Simulation summary

Calculations on the reaction [C6H5O]* + MoCl5 → Cl* + [C6H5O]MoCl4 at a full inhibitor layer of phenol (bound by phenol + OH* → C6H5O* + H2O; 3.6 per nm²), less one molecule per cell, on OH-terminated amorphous Al₂O₃ (7.2 OH nm⁻²) (1.11 nm² cell, gas at 10 Pa) with transition-state theory on r2SCAN+rVV10 (remark: not checked against measurements; from a constrained structure, not a true saddle; one patch of a glass that a learned potential made; the products lie above the transition state; the separated products may be too high; the slab has a lower form; with estimated vibrations) yield a log₁₀ of the net reaction rate per surface site (s⁻¹) at 250 °C, side reactions ignored of 2.3, a log₁₀ of the net reaction rate per surface site (s⁻¹) at 400 °C, side reactions ignored of 1.7 and a log₁₀ of the net reaction rate per surface site (s⁻¹) at 550 °C, side reactions ignored of 1.3.
Calculations on the reaction MoO2Cl2 → MoO2Cl2* (in which the surface's O-Si bond parts) at a full inhibitor layer of butanethiol (bound by BuSH → C4H9S* + H*; 0.7 per nm²) on dried a-SiO₂ with strained, exposed Si sites and 1.4 free OH/nm² (1.45 nm² cell, gas at 10 Pa) with transition-state theory on optB88-vdW//r2SCAN+rVV10 (remark: not checked against measurements; an unconfirmed saddle; one patch of a glass that a learned potential made; the product can fall back, so it assumes a further step that takes 1 s; the slab has a lower form; with estimated vibrations) yield a log₁₀ of the net reaction rate per surface site (s⁻¹) at 250 °C, side reactions ignored of -0.6, a log₁₀ of the net reaction rate per surface site (s⁻¹) at 400 °C, side reactions ignored of -3.6 and a log₁₀ of the net reaction rate per surface site (s⁻¹) at 550 °C, side reactions ignored of -5.5.